Calculated properties

| Compound | Space group | System | Theory | Remark | Result |
|---|---|---|---|---|---|
| cluster of 3 tungsten atoms on a bare (10-10)-oriented wurtzite ZnO substrate | - | unreacted with the surface | rev-vdW-DF2 | the same calculation in r2SCAN+rVV10 missed its lab check; rests on an intact structure that is metastable against reacting with the surface | energy of the heaped or upright form less the flat-lying form 0.01 eV |
| the gas-phase reaction PtCpMe3 → PtCpMe2 + Me | - | - | ωB97M(2)//PBE0-D3(BJ) | not checked against measurements | BDE_298 230.4 kJ mol⁻¹ |
| amorphous Ta2O5 surface bearing 4.7 OH groups per nm² | - | reaction BuSH → SBu* + H* (by S-H scission; BuSH = butanethiol), 1.27 nm² cell, gas at 10 Pa | transition-state theory on optB88-vdW//r²SCAN+rVV10 | r2SCAN+rVV10 missed its lab check on sticking probabilities; one patch of a glass that a learned potential made; the product can fall back, so it assumes a further step that takes 1 s; the slab has a lower form; with estimated vibrations | log10(net TOF / s⁻¹) at 150 °C, without competing reactions -7.2; log10(net TOF / s⁻¹) at 250 °C, without competing reactions -7.4; log10(net TOF / s⁻¹) at 350 °C, without competing reactions -8.6; log10(net TOF / s⁻¹) at 450 °C, without competing reactions -9.5 |
| pristine W(110) | - | isopropoxodimethylaluminium adsorbed on a full inhibitor layer of bis(dimethylamino)dimethylsilane (bound by SiMe2(NMe2)2 → SiC4H12N* + C2H6N*; 1.3 per nm²), less one molecule per cell,, 1.48 nm² cell, gas at 10 Pa | transition-state theory on rev-vdW-DF2//r²SCAN+rVV10 | not checked against measurements; with estimated vibrations | log10 of the equilibrium fractional coverage of the molecular (non-dissociated) precursor state at 250 °C, ignoring its reactions 0.0 |
| the first intermediate in the aqueous cleavage of the Si-N bond of Si(OH)3-NH2 (a cluster model of silicon nitride) by OH⁻ | - | 4 further explicit waters, etchant at 1 mol/L, associative path; at this point: adduct | B3LYP-D4/C-PCM | - | Si–N distance to the leaving group 1.755 Å |
| ZnInGaO4 | R3m, #160 | erbium dopant on a zinc site, ordered model, charge +1, no free-carrier scattering, 1e20 defects/cm³, averaged over directions | HSE06 (partly with r²SCAN force constants) + T-matrix and Boltzmann transport | the same calculation in r2SCAN missed its lab check on dopants that give free carriers; the defect's scattering is probably a little low; the real, disordered material conducts heat much less well; probably a little high, from the phonon mesh | lattice thermal conductivity reduction at 300 K 26 %; extra thermal resistivity at T = 300 K 14 m K/kW |
| gas-phase reaction Si(OCH3)3(CH2CH2CH3) + SiF(OH)(OSiH3)2 → Si(OCH3)2(CH2CH2CH3)(OSiF(OSiH3)2) + CH3OH | - | second reactant: a molecular model of a silanol beside a fluoride; surface modeled: silica | PW6B95-D3(BJ)//ωB97X-D3(BJ) | not checked against measurements | enthalpy barrier at 298 K with respect to the free reactants on the singlet potential energy surface 45.1 kJ mol⁻¹ |
| AlP | F-43m | shifted antiphase boundary on (110), after sliding sideways from the ideal structure, repeated every 30 Å | HSE06 on r²SCAN geometries | not checked against measurements | computed band gap of the perfect crystal 2.281 eV |
| cyclo[CH2CH2CH2CHCHCH] adsorbed on Mo(111) | - | - | rev-vdW-DF2 | - | Bader charge on the adsorbate (net) -0.80 e; ΔΦ_ads at an area of 1.2 nm² per adsorbate -0.54 eV; upper end of the adsorbate's harmonic vibrational spectrum 2967 cm-1 |
| methylated amorphous SiO2 as a model for SiOCH, with 2.8 Si–CH3 nm⁻² and 1.4 OH nm⁻² | - | reaction C3H9Si* + H2O → C3H10OSi + H* at a full inhibitor layer of (dimethylamino)trimethylsilane (bound by SiMe3(NMe2) + H* → SiC3H9* + C2H7N; 0.7 per nm²), 1.45 nm² cell | ωB97M-V//r²SCAN+rVV10 | r2SCAN+rVV10 missed its lab check on layers' densities and losses; one patch of a glass that a learned potential made; the slab may have a lower form | activation barrier from the adsorbed state 1.47 eV; energy of the transition state with respect to the separated reactants 1.15 eV; energy of the adsorbed products relative to the separated reactants -0.38 eV; overall energy change of reaction from isolated reactants to isolated products 0.54 eV; energy cost of desorbing the volatile by-product 0.92 eV |
| oxidation by aqueous H2O2 of the Ge–H bond in SiGe modeled as a Ge(SiH3)2(OH)–H cluster | - | 3 further explicit waters, etchant at 1 mol/L, one-step oxidation | ωB97M-V/C-PCM//B3LYP-D4 | this method missed its lab check | ΔGRC relative to isolated reactants (T = 25 °C) 18.8 kJ mol⁻¹; Gibbs free energy of the product complex relative to the separated reactants at 25 °C -363.8 kJ mol⁻¹ |
| pristine Pd(111) surface | - | etch step NF3(g) → F (on 3 Pd) + NF2 (on 1 Pd) (NF3 breaking its N-F bond), 1.05 nm² cell | r²SCAN+rVV10 | r2SCAN+rVV10's magnetism here may be an artefact | net Bader charge on the reacting Pd atom at the saddle point 0.07 e; net Bader charge on the reacting N atom at the saddle point 0.68 e; net Bader charge on the reacting F atom at the saddle point -0.38 e |
| monoclinic P21/c ZrO2 with 12.5% cation-site Al doping and 3.12% of O sites vacant for charge compensation | - | stress-free, one quasi-random Zr28Al4O62 cell | r²SCAN | not checked against measurements | minimum pseudocubic lattice parameter 5.088 Å; pseudocubic lattice parameter bpc, with apc ≤ bpc ≤ cpc 5.190 Å; longest pseudocubic lattice parameter 5.281 Å |
| formation of cyclo[CH2CH2CH2CH2CH2CH2CHCH]* and H* from cyclo[CH2CH2CH2CH2CH2CH2CH2CH]* on the Si termination of PtSi(011) (lattice constants b < a < c) | - | - | rev-vdW-DF2 | - | dTS(C-H), breaking bond 1.89 Å; transition-state imaginary-mode wavenumber with immobile slab atoms, sign dropped 517 cm-1; q_Bader(ads) at the TS -0.71 e; ΔZPE‡ (forward) -0.19 eV |
| amorphous In-Ga oxide (In:Ga = 3:1) | - | O atom (neighbours Ga at 1.87 Å (which has 4 O), Ga at 2.05 Å (5 O), In at 2.10 Å (5 O)), defect-free, quenched sample 2, 1 eV broadening, energy scale calibrated to ZnO's measured peak | r²SCAN with half a core hole | such values missed their lab check; a learned potential made the glass | O K-edge onset energy (σ = 0.25 Mb) 532.19 eV; intensity-weighted mean energy of the O K-edge absorption (528–548 eV) 538.74 eV; O K-edge XANES peak energy (peak 1 of 3) 535.1 eV; energy of the 2nd of 3 maxima in the oxygen K-edge X-ray absorption spectrum 538.6 eV; O K-edge XAS peak energy E_peak (3rd of 3) 543.7 eV |
| clean TiN(100) slab | - | C atom (bonded to O and 2 C) of intact adsorbed hexafluoroacetylacetone (enol), coverage 0.86 per nm² | RPBE ΔSCF on r²SCAN+rVV10 geometries | not checked against measurements; at best metastable, as a reacted form is lower | core-level C 1s binding-energy shift (relative to C bonded to O and 2 C in gaseous Hhfac, 1.23, 1.43 and 1.54 Å from its heavy neighbours, after adding the adsorbate-free surface's work function) -5.32 eV |
| gas-phase dissociative electron attachment e⁻ + SiH3CH2SiH2Me → SiH3CH2SiH2 + CH3⁻ | - | parent molecule: 1,3-disilabutane | CCSD(T)//ωB97X-D3(BJ) | not checked against measurements | thermochemical onset at 0 K 3.73 eV |
| the aqueous cleavage of the Si-O bond of Si(OH)3-OAs(OH)2 (a cluster model of arsenic-doped oxide) by HF2⁻ | - | 3 further explicit waters, etchant at 1 mol/L, associative path | PBE0-D3(BJ)/SMD//B3LYP-D4 | this method missed its lab check | largest free energy barrier at 25 °C measured from the reactants or any preceding minimum 50.4 kJ mol⁻¹; log10(k_Eyring/s⁻¹) per bond at 25 °C with 1 mol/L etchant 4.0 |
| HfSi(210) surface reaction HfI3* → HfI2* + I* (Si-terminated slab, cell edges b < c < a) | - | - | harmonic transition-state theory on r²SCAN+rVV10//rev-vdW-DF2 | the same calculation in rev-vdW-DF2 missed its lab check on barriers | log10 of the forward rate coefficient in s⁻¹ at 200 °C 6.0; log10 of the forward rate coefficient in s⁻¹ at 300 °C 7.1; log10 of the forward rate coefficient in s⁻¹ at 400 °C 7.9; common logarithm of the rate constant of the back reaction in s⁻¹ per site, at 300 °C and unit coverages 12.8 |
| gas-phase ion-pair formation e⁻ + Se(NMe2) → Se⁻ + NMe2⁺ + e⁻ | - | - | r²SCAN-D4//ωB97X-D3(BJ) | not checked against measurements; a ground state's spin is unsure; the ion is taken intact, though it has a lower isomer | thermochemical onset at 0 K 9.02 eV |
| hydroxylated monoclinic HfO2(-111) surface (2.3 terminal OH/nm², 2.3 bridging OH/nm²) | - | N atom (bonded to 2 N, and to Hf of the surface) of intact adsorbed benzotriazole, coverage 0.76 per nm² | PBEsol ΔSCF on r²SCAN+rVV10 geometries | not checked against measurements | core-level N 1s binding-energy shift (relative to N bonded to 2 N in gaseous benzotriazole) -0.13 eV |
| Si2CN4 | Aea2, #41 | sulfur dopant on a nitrogen site, on the 8b site with 1 C neighbours at a mean 1.21 Å | DD-RSH-CAM | this method missed its lab check on levels | 0–0 transition energy for electron capture starting from charge state +1 3.87 eV; lattice reorganization energy λ (e⁻ capture, initial q = +1) 1.59 eV; average phonon energy ⟨ħω⟩ for electron trapping at a defect of charge +1 119 meV; lower limit on the Huang–Rhys factor for electron capture by a center of charge +1 13.3; classical ΔEb for nonradiative electron capture at charge +1 0.81 eV; vertical emission energy for radiative electron capture by the +1 state 2.28 eV |
| gaseous SeMe | - | - | PBE0-D3(BJ) | - | d(Se-C), centre to ligand 1.932 Å; q(Se) of the central atom, IAO 0.04 e; QTAIM charge on the central Se 0.06 e |
| the reaction 3 Al(N(CH3)2)3(g) + Ni(CH2CHCH2)Cp(g) → NiAl3(s) + 17/5 CpH(g) + 9 HCN(g) + 173/10 H2(g) | - | - | CCSD(T) with measured sublimation enthalpies and rev-vdW-DF2's formation energy of the solid | - | change in enthalpy on reaction, ΔH, at 298 K 18.12 eV |